First-principles data

Task: estimate the RPA result for Heusler Co2TiSn (on the r2SCAN structure).
Answer: cohesive energy 4.45 eV per atom

Task: estimate the r²SCAN+rVV10 result for Na2O2 (#189).
Answer: cohesive energy 3.23 eV per atom

Task: estimate the r²SCAN+rVV10 result for gupeiite (Fe3Si).
Answer: cohesive energy 5.12 eV per atom

Task: estimate the r2SCAN result for eulytite (Bi4Si3O12).
Answer: cohesive energy 5.16 eV per atom

Task: estimate the r²SCAN+rVV10 result for cubic Rb2TeBr6.
Answer: cohesive energy 2.64 eV per atom

Task: estimate the r2SCAN result for C54 TiSi2 (Fddd).
Answer: cohesive energy 5.19 eV per atom

Task: estimate the r²SCAN+rVV10 result for NaCaB5O6(OH)6·5H2O (P-1).
Answer: cohesive energy 4.78 eV per atom

Task: estimate the r²SCAN+rVV10 result for zinc-blende BeSe.
Answer: cohesive energy 4.24 eV per atom
In the lab, it shows a cohesive energy of 725 kJ/mol (heats of formation).

Q: What does RPA give for Ta5Ge3 (#140) (on the r2SCAN structure)?
A: The cohesive energy is 6.92 eV per atom.

Task: estimate the r²SCAN+rVV10 result for Li2In2SiS6 (Cc).
Answer: cohesive energy 3.93 eV per atom

Q: What does diffusion Monte Carlo give for PbB4O7 (#31) (on the r2SCAN structure)?
A: The cohesive energy is 6.40 eV per atom.

Task: estimate the r²SCAN+rVV10 result for isoferroplatinum (FePt3).
Answer: cohesive energy 6.12 eV per atom